Simulation summary

Crystal; Space group; System; Functional; Remark; Result
In6Ga2As5Sb3; Cm; Sn substituting for Sb (site 2 of 3), 1 in 6; r²SCAN; -; calculated gap between filled and empty levels 0.000 eV
Sn3Ge13; Cm; neutral Ge monovacancy (site 4 of 9), 32-atom cell; r²SCAN; -; calculated gap between filled and empty levels 0.000 eV
BaV3O8; P21/m; Cl substituting for O (site 6 of 6), 3.12% Cl; GGA-PBEsol; -; calculated gap between filled and empty levels 0.132 eV
CsRbAg2ZrTe4; P2; P substituting for Te (site 1 of 2), 1 in 16; SCAN0; -; "calculated gap between filled and empty levels 1.646 eV; net spin moment of the cell 1 μB; largest spin moment on one atom 0.278 μB"
Hf4O; R-3; -; CAM-B3LYP; -; calculated gap between filled and empty levels 0.099 eV
In5Ga3Se5S3; Cm; Cd incorporated on the In sublattice (site 3 of 5), 10% Cd; HSEsol; -; calculated gap between filled and empty levels 0.000 eV
Se2S; P2_1; As incorporated on the Se sublattice (site 2 of 2), 1 in 24; HSE06+D3(BJ); -; "calculated gap between filled and empty levels 1.244 eV; net spin moment of the cell 1 μB; largest spin moment on one atom 0.352 μB"
Cd7SnS2Se6; P1; -; r2SCAN+D3(BJ)-ATM; -; calculated gap between filled and empty levels 0.000 eV
PbSn4Se5; C2/m; neutral Pb-on-Se antisite (next to 2 Pb and 4 Sn), 30-atom cell; HSE03; -; calculated gap between filled and empty levels 0.000 eV
tricalcium uranate; R-3; neutral interstitial H, 40-atom cell; CAM-B3LYP; -; "calculated gap between filled and empty levels 5.303 eV; net spin moment of the cell 1 μB; largest spin moment on one atom 1.059 μB"
CuInHfSe4; Imma; -; BEEF-vdW; -; calculated gap between filled and empty levels 0.146 eV
rubidium hydrosulfide; Cmcm; neutral H self-interstitial, 24-atom cell; r²SCAN; doubtful; calculated gap between filled and empty levels 0.927 eV
cadmium cyanamide; R-3m; Au incorporated on the Cd sublattice, 1 in 8; HSE12; -; "calculated gap between filled and empty levels 1.590 eV; net spin moment of the cell 1 μB; largest spin moment on one atom 0.489 μB"
KCuSe; P6_3/mmc; Br incorporated on the Se sublattice, 1 in 8; HSE; -; calculated gap between filled and empty levels 0.000 eV
keatite (SiO2); P43212; Zn substituting for Si (site 1 of 2), 1 in 12; DD-PBE0; -; "calculated gap between filled and empty levels 4.659 eV; net spin moment of the cell 2 μB; largest spin moment on one atom 0.447 μB"
In2Ga5Sb7; R3m; neutral In monovacancy (site 2 of 2), 42-atom cell; LDA; -; calculated gap between filled and empty levels 0.000 eV
BaReF6; R-3m; Mn incorporated on the Re sublattice, 1 in 8; HSE; -; "calculated gap between filled and empty levels 2.161 eV; net spin moment of the cell 24 μB; largest spin moment on one atom 2.682 μB"
4H-germanium; P6_3/mmc; substitutional Cu dopant (site 2 of 2), 1 in 32; r²SCAN; -; calculated gap between filled and empty levels 0.000 eV
HfTe5; Cmcm; -; HSE; -; calculated gap between filled and empty levels 0.000 eV
InAl5P3Sb3; P3m1; -; GGA-PBEsol; -; calculated gap between filled and empty levels 0.000 eV
Fr4IrO4; C2/m; -; HSE; not the ground state; "calculated gap between filled and empty levels 2.023 eV; largest spin moment on one atom 1.431 μB"
Ca3C3Cl2; Cmcm; -; LDA; -; calculated gap between filled and empty levels 1.157 eV
Sc2InAlN4; Pmm2; Sn incorporated on the Sc sublattice (site 2 of 4), 25% Sn; r²SCAN; -; calculated gap between filled and empty levels 0.000 eV
In2Ga5As6Sb; Imm2; neutral As monovacancy (site 6 of 6), 28-atom cell; SOGGA; -; calculated gap between filled and empty levels 0.000 eV
MgMoN2; P6_3/mmc; Zn incorporated on the Mo sublattice, 1 in 8; vdW-DF-cx; -; calculated gap between filled and empty levels 0.000 eV
L12 Pd3Sn; Pm-3m; Pt substituting for Pd, 1 in 24; HSE; -; calculated gap between filled and empty levels 0.000 eV
ZrSnS3Se; C2/m; neutral Zr monovacancy, 24-atom cell; GGA-PBEsol; -; calculated gap between filled and empty levels 0.000 eV
Sn2GeSi11; Cm; -; WC; -; calculated gap between filled and empty levels 0.021 eV
chalcopyrite silver aluminum sulfide; I-42d; Ni incorporated on the Ag sublattice, 1 in 8; GGA-PBEsol; -; calculated gap between filled and empty levels 0.143 eV
Sn3O4; P21/c; Au substituting for Sn (3-fold site), 1 in 12; HSE; -; calculated gap between filled and empty levels 0.000 eV
beta-yttrium disilicate; C2/m; Cd incorporated on the Si sublattice, 1 in 6; evGW@r2SCAN; -; calculated gap between filled and empty levels 3.389 eV
Mg6ZnO7; I4/mmm; Ag incorporated on the Mg sublattice (site 3 of 3), 8.33% Ag; GGA-PBEsol; -; calculated gap between filled and empty levels 0.000 eV